First-principles data

formula, system, theory, ionisation energy [eV]
BSe, "sheet, two layers, turned 180°, Se over a hollow", r2SCAN+rVV10, 5.62